compound & space group & case & theory & result \\
\hline
TlHgAsS3 & Cmce & electrons & r2SCAN + SOC & thermoelectric power at 600 K and a carrier density of 1e+21 cm⁻³ -89 uV/K \\
O1-NiO$_2$ & - & hole transport & HSE06 + SOC & thermoelectric power at 600 K and a carrier density of 1e+18 cm⁻³ 812 uV/K; thermoelectric power at 600 K and a carrier density of 1e+19 cm⁻³ 614 uV/K; thermoelectric power at 600 K and a carrier density of 1e+20 cm⁻³ 415 uV/K; thermoelectric power at 600 K and a carrier density of 1e+21 cm⁻³ 218 uV/K \\